compound; symmetry; case; theory; remark; result
AgIn5Se4S4; P-42m; -; r²SCAN+SOC; The undoped crystal's own electrons and holes change the coefficient by 10 μV/K or more up to 10¹⁸ per cm³ at 600 K and up to 10¹⁹ at 900 K, and the second set's often at heavier doping and lower temperature too. Those values, of which some even have their sign reversed, hang on the gap, and on giving electrons and holes the same relaxation time. r2SCAN usually makes a gap too narrow. HSE06 gives these bands a gap of 1.21 eV; "intrinsic electrical conductivity divided by the relaxation time at 600 K 0.013 ×10¹⁸ per Ω m s; intrinsic electrical conductivity divided by the relaxation time at 900 K 0.18 ×10¹⁸ per Ω m s"
monoclinic Mg5CdO6; C2/m; holes; r²SCAN+SOC; -; "thermopower at 600 K for a doping level of 1e+18 cm⁻³ 669 uV/K; thermopower at 600 K for a doping level of 1e+19 cm⁻³ 471 uV/K; thermopower at 600 K for a doping level of 1e+20 cm⁻³ 278 uV/K; thermopower at 600 K for a doping level of 1e+21 cm⁻³ 125 uV/K"
Mg2PN3; Cmc21; -; r2SCAN meta-GGA; without LO-TO splitting; maximum zone-center phonon frequency (no LO-TO splitting) 1002 1/cm
CdAlSbSe; R3m; -; r²SCAN and r²SCAN+rVV10; signs depend on the cell's orientation; "r51 Pockels coefficient -2.85 pm/V; r22 Pockels coefficient -2.74 pm/V; r13 Pockels coefficient -2.71 pm/V; r33 Pockels coefficient 1.57 pm/V"